DFT results

When Sn2Pb9Si in P3m1 is calculated with PET-MAD-S 1.6 (machine-learned potential), the Voigt–Reuss–Hill shear modulus is 13.02 GPa, the isotropic Young's modulus in the Voigt–Reuss–Hill (VRH) scheme is 34.77 GPa, the elastic stiffness c11 is 55.36 GPa, the elastic stiffness c12 is 26.69 GPa, the elastic stiffness c13 is 23.51 GPa and the elastic stiffness c33 is 58.97 GPa.